Q: What does r²SCAN on r²SCAN+rVV10 geometries give for reacted SiMe2Cl2 (split into C2H6ClSi (on Co) and Cl (on Co and Si)) on clean CoSi$_2$(111) with the surface stacking sequence Si/Co/Si (θ = 0.91 nm⁻²) (remark: other products may be lower)?
A: The adsorbate-modified work function is 5.13 eV.

Task: estimate the r²SCAN on r²SCAN+rVV10 geometries result for reacted SiH3 (split into Si (on Ir and O), OH (with O from the slab, with no bond to the surface) and 2 × H (on Ir)) on (2×2)-O_fcc/Ir(111) at θ_O = 0.25 (θ = 0.98 nm⁻²) (remark: other products may be lower).
Answer: adsorbate-modified work function 5.03 eV